DFT results

Ga₂Al₂PSb₃ (space group No. 8), (010)-oriented surface, thickness t = 8.4 Å by HSE06 => surface energy 0.6 J/m^2
TiCoGa₂ (space group No. 63) by PBEsol => N(E) within ~0.2 eV of E_F 0.542 states/eV per atom
LaRhP (space group P63/mmc) by PET-OMat-S (machine-learned potential) => formation enthalpy -1.3 eV per atom
CsHSe (space group No. 160), (11-20)-oriented surface, thickness t = 8.4 Å by HSE06 => E_vac − E_VBM 4.9 eV
Hf4S3Se5 (space group P3m1), P substituting for Se (site 4 of 5), 1 in 20 by rVV10 => substitution energy 1.7 eV
CoFe (space group No. 221), (110)-oriented surface, thickness t = 5.9 Å by HSE06 => work function φ 4.8 eV
Sr2MgIn2 (space group P4/mbm) by HISS => theoretical energy band gap 0.0 eV
indium disilicate (space group No. 12), Bi_In, site fraction 1/6 by HSE06 => lattice parameter along the a axis 6.713 Å, lattice constant b 8.718 Å, lattice parameter c 4.698 Å, mean dopant–neighbour distance over the 6 closest atoms 2.361 Å, relative variation of the volume per atom 1.986 %
NbWRuCo₅ (space group No. 25), neutral V_Co (site 2 of 5), 32-site supercell by HSE06 => N(E) within ~0.4 eV of E_F 0.367 states/eV per atom
GaAlAsSb (space group No. 115), neutral V_Ga, 32-atom host supercell, chemical potentials taken from the elemental phases by PET-OMat-S (machine-learned potential) => defect formation enthalpy ΔH_f 2.5 eV
MgCd₃Zn₂O₆ (space group No. 6), neutral Zn_Cd (site 2 of 3), 24-atom host supercell, chemical potentials taken from the elemental phases by r2SCAN => defect formation enthalpy ΔH_f -1.0 eV
SrLaCoH₆ (space group No. 216) by PBEsol => lattice parameter along the a axis 7.271 Å